formula; space group; functional; result
Cd2GaBiO6; R3; PBE0+SOC; calculated bandgap energy 2.26 eV
zinc-blende beryllium telluride; -; r2SCAN; largest normal-mode wavenumber at the simulation cell's Brillouin-zone center 537.7 1/cm
GdSnO; P4/nmm; HSE06; "C13 50.98 GPa; C33 118.9 GPa; C44 21.13 GPa; maximum local spin moment 6.937 μB; Hill-averaged Poisson ratio 0.287; polycrystalline longitudinal sound velocity 3.953 km s⁻¹"
MgTlO6Cl; P312; mTASK; calculated direct gap Eg,dir 0.825 eV